First-principles data

HfO<sub>2</sub>/SiO<sub>2</sub> gate stack on Si<sub>0.75</sub>Ge<sub>0.25</sub>(001) biaxially strained to Si, Si atom (bonded to 1 F at 1.61 Å, 2 Ge at 2.34 to 2.35 Å and 1 Si at 2.42 Å; bonded to the added F; 0.7 Å into the Si0.75Ge0.25 from the Si0.75Ge0.25/SiO2 interface at the channel's lower face) at a Si dangling bond (backed by two Ge and one Si) with added F (charge 0; at the Si0.75Ge0.25/SiO2 interface at the channel's lower face) in a stack; HSE06 ΔSCF (remark: atoms' shifts narrowly missed their lab check; one small model of the interface; the alloy is an ordered stand-in; the frozen core made Si's shifts 12% too large in test molecules); Si 2p core-level shift (CLS) referenced to the same atom in the defect-free cell 1.07 eV
SiO<sub>2</sub> on the Si<sub>3</sub>N<sub>4</sub> substrate, Si atom (bonded to 3 N at 1.70 to 1.71 Å and 1 Sb at 2.62 Å; bonded to the added Sb; 4.7 Å into the amorphous Si3N4 from the other interface) at a Si dangling bond (backed by three N) with Sb in place of the Si (charge -2; 6.5 Å into the amorphous Si3N4 from the interface) in a stack; r2SCAN ΔSCF on HSE06 geometries (remark: atoms' shifts narrowly missed their lab check; one small model of the interface; the defect has rebonded away from its first site; the frozen core made Si's shifts 12% too large in test molecules); Si 2p BE shift (reference: mean peak position inside the amorphous Si<sub>3</sub>N<sub>4</sub>, defect absent) -2.45 eV
SiO<sub>2</sub>/GaN (polar faces), Si atom (bonded to 3 O at 1.60 to 1.97 Å and 1 Si at 2.39 Å; 0.9 Å from the defect's centre; 2.0 Å into the amorphous SiO2 from the interface at the N face (000-1) of GaN) at an O vacancy (charge 0; 2.7 Å into the amorphous SiO2 from the interface at the N face (000-1) of GaN) in a stack; r2SCAN ΔSCF on HSE06 geometries (remark: atoms' shifts narrowly missed their lab check; one small model of the interface; the frozen core made Si's shifts 12% too large in test molecules); Si 2p core-level shift (CLS) referenced to the same atom in the defect-free cell 0.01 eV
(001)Si/HfO<sub>2</sub> structure, Si atom (bonded to 4 Si at 2.41 to 2.54 Å; 0.8 Å from the defect's centre; 4.0 Å into the Si from the interface) at a Si vacancy (charge -1; spin moment 1 μB; 4.6 Å into the Si from the interface) in a stack; r2SCAN ΔSCF on HSE06 geometries (remark: atoms' shifts narrowly missed their lab check; one small model of the interface; the mean of any spin-split line; atoms move off their sites; the frozen core made Si's shifts 12% too large in test molecules); Si 2p core-level shift (CLS) referenced to the same atom in the defect-free cell 0.38 eV
SiO<sub>2</sub>/strained-Si<sub>0.75</sub>Ge<sub>0.25</sub>(001) (in-plane lattice constant of Si), Si atom (bonded to 2 Si at 2.34 to 2.36 Å and 1 Ge at 2.49 Å; 2.1 Å from the defect's centre; 7.8 Å into the Si0.75Ge0.25 from the interface) at a Si vacancy (charge -1; spin moment 1 μB; 8.9 Å into the Si0.75Ge0.25 from the interface) in a stack; HSE06 ΔSCF (remark: atoms' shifts narrowly missed their lab check; one small model of the interface; the alloy is an ordered stand-in; the mean of any spin-split line; the frozen core made Si's shifts 12% too large in test molecules); Si 2p XPS peak shift towards higher binding energy from the mean peak position inside defect-free Si<sub>0.75</sub>Ge<sub>0.25</sub> -0.62 eV
(111)Si/SiO<sub>2</sub> structure, Si atom (bonded to 1 H at 1.50 Å and 4 O at 1.65 to 1.78 Å; bonded to the added H; 5.1 Å into the amorphous SiO2 from the other interface) at interstitial H (charge -1; 6.0 Å into the amorphous SiO2 from the interface) in a stack; HSE06 ΔSCF (remark: atoms' shifts narrowly missed their lab check; one small model of the interface; the frozen core made Si's shifts 12% too large in test molecules); Si 2p core-level shift (CLS) referenced to the same atom in the defect-free cell -2.00 eV
m-HfO<sub>2</sub>(001) on a-SiO<sub>2</sub>, Si atom (bonded to 3 O at 1.62 to 1.68 Å and 1 Si at 2.60 Å; 1.4 Å from the defect's centre; 3.2 Å into the amorphous SiO2 from the interface) at an O vacancy (charge 0; 3.4 Å into the amorphous SiO2 from the interface) in a stack; PBEsol ΔSCF on HSE06 geometries (remark: atoms' shifts narrowly missed their lab check; one small model of the interface; the frozen core made Si's shifts 12% too large in test molecules); Si 2p core-level shift (CLS) referenced to the same atom in the defect-free cell -0.61 eV; Si 2p initial-state shift referenced to the same atom without the defect -0.05 eV; final-state relaxation contribution to the Si 2p BE shift vs. the same atom with no defect -0.56 eV
(001)Si/Si<sub>2</sub>N<sub>2</sub>O structure, Si atom (bonded to 1 O at 1.66 Å and 3 Si at 2.41 to 2.47 Å; 1.4 Å from the defect's centre; 0.6 Å into the Si from the interface) at an O vacancy (charge 0; 0.1 Å into the Si from the interface) in a stack; PBEsol ΔSCF on HSE06 geometries (remark: atoms' shifts narrowly missed their lab check; one small model of the interface; the frozen core made Si's shifts 12% too large in test molecules); Si 2p XPS chemical shift from the mean binding energy inside the defect-free silicon 1.39 eV; Si 2p ΔBE (initial-state part, ref. mean BE inside the Si without the defect) 1.05 eV; final-state shift ΔE<sub>FS</sub>(Si 2p) from the mean line inside defect-free Si 0.34 eV
Si4O5N2 on Si(001), Si atom (bonded to 2 O at 1.64 to 1.67 Å, 1 N at 1.73 Å and 1 Si at 2.42 Å; 1.5 Å from the defect's centre; 1.5 Å into the amorphous Si4O5N2 from the interface) at an N vacancy (charge 0; spin moment 1 μB; 0.4 Å into the amorphous Si4O5N2 from the interface) in a stack; PBEsol ΔSCF on HSE06 geometries (remark: atoms' shifts narrowly missed their lab check; one small model of the interface; the mean of any spin-split line; the frozen core made Si's shifts 12% too large in test molecules; includes this model's interface dipole); Si 2p XPS chemical shift from the mean binding energy inside the defect-free silicon 2.30 eV
(001)Si/Al<sub>2</sub>O<sub>3</sub> structure, Si atom (bonded to 1 H at 1.51 Å, 1 O at 1.67 Å and 2 Si at 2.35 to 2.37 Å; bonded to the added H; 0.5 Å into the Si from the interface) at an O vacancy with added 2 H (charge 0; 0.2 Å into the Si from the interface) in a stack; HSE06 ΔSCF (remark: atoms' shifts narrowly missed their lab check; one small model of the interface; includes a wider rearrangement of the stack; the frozen core made Si's shifts 12% too large in test molecules); Si 2p XPS chemical shift from the mean binding energy inside the defect-free silicon 1.22 eV
amorphous SiO<sub>2</sub> capped with amorphous Hf<sub>0.5</sub>Zr<sub>0.5</sub>O<sub>2</sub>, Si atom (bonded to 4 O at 1.60 to 1.65 Å; 3.4 Å from the defect's centre; 2.3 Å into the amorphous SiO2 from the interface) at interstitial H (charge +1; 2.0 Å into the amorphous SiO2 from the interface) in a stack; HSE06 ΔSCF (remark: atoms' shifts narrowly missed their lab check; one small model of the interface; the frozen core made Si's shifts 12% too large in test molecules; not converged with the cell's size); Si 2p core-level shift (CLS) referenced to the same atom in the defect-free cell 0.24 eV
(001) silicon with HfO<sub>2</sub> over an interlayer of SiO<sub>2</sub>, Si atom (bonded to 4 O at 1.60 to 1.63 Å; bonded to the added O; 1.7 Å into the amorphous SiO2 from the SiO2/HfO2 interface nearest the channel's upper face) at interstitial O (charge -2; 3.1 Å into the amorphous SiO2 from the SiO2/HfO2 interface nearest the channel's upper face) in a stack; r2SCAN ΔSCF on HSE06 geometries (remark: atoms' shifts narrowly missed their lab check; one small model of the interface; includes a wider rearrangement of the stack; atoms move off their sites; the frozen core made Si's shifts 12% too large in test molecules; includes this model's interface dipole); Si 2p XPS chemical shift from the mean binding energy inside the defect-free silicon 2.89 eV
nitrided SiO2 on the polar faces of 4H-SiC, Si atom (bonded to 4 O at 1.59 to 1.66 Å; 2.4 Å from the defect's centre; 3.1 Å into the amorphous SiO2 from the interface at the C face (000-1) of 4H-SiC) at an O vacancy (charge +1; spin moment 1 μB; 5.4 Å into the amorphous SiO2 from the interface at the C face (000-1) of 4H-SiC) in a stack; r2SCAN ΔSCF on HSE06 geometries (remark: atoms' shifts narrowly missed their lab check; one small model of the interface; the mean of any spin-split line; the carrier is trapped on other atoms nearby; the frozen core made Si's shifts 12% too large in test molecules; includes this model's interface dipole); Si 2p XPS chemical shift from the mean binding energy in the defect-free 4H-SiC interior 2.70 eV
Si<sub>3</sub>N<sub>4</sub>/GaN (polar faces), Si atom (bonded to 3 N at 1.73 to 1.77 Å and 1 Si at 2.38 Å; 1.4 Å from the defect's centre; 5.7 Å into the amorphous Si3N4 from the interface at the N face (000-1) of GaN) at an N vacancy (charge +1; 5.3 Å into the amorphous Si3N4 from the interface at the N face (000-1) of GaN) in a stack; PBEsol ΔSCF on HSE06 geometries (remark: atoms' shifts narrowly missed their lab check; one small model of the interface; includes a wider rearrangement of the stack; atoms move off their sites; a bond of the stack has broken; the frozen core made Si's shifts 12% too large in test molecules); Si 2p core-level shift (CLS) referenced to the same atom in the defect-free cell -0.34 eV; Si 2p initial-state shift referenced to the same atom without the defect -0.02 eV; final-state relaxation contribution to the Si 2p BE shift vs. the same atom with no defect -0.32 eV
Si-I, complex formed by substitutional selenium and an interstitial oxygen atom (Se<sub>Si</sub>–O<sub>i</sub>), charge 0, atom: Si with 1 O at 1.61 Å, 2 Si at 2.32 Å and 1 Se at 2.43 Å, 1.6 Å from the defect; r2SCAN ΔSCF (remark: such values missed their lab check; one k-point can split like atoms by about 0.3 eV; the frozen core may make Si's shifts 10 to 20% too large; less sure, as charge may have moved towards the hole); Si 2p core-level shift relative to the perfect crystal 1.10 eV; core-hole screening component of the silicon 2p XPS chemical shift vs. the defect-free crystal -0.04 eV
pseudomorphic Si0.5Ge0.5 on Si(001), Si atom (bonded to 2 Ge at 2.39 Å and 1 Si at 2.48 Å; 2.0 Å from the defect's centre; 4.9 Å into the Si0.5Ge0.5 from the interface) at a Si vacancy (charge 0; 3.5 Å into the Si0.5Ge0.5 from the interface) in a stack; PBEsol ΔSCF on HSE06 geometries (remark: atoms' shifts narrowly missed their lab check; one small model of the interface; the frozen core made Si's shifts 12% too large in test molecules); Si 2p core-level shift (CLS) referenced to the same atom in the defect-free cell 0.00 eV; Si 2p initial-state shift referenced to the same atom without the defect 0.44 eV; final-state relaxation contribution to the Si 2p BE shift vs. the same atom with no defect -0.44 eV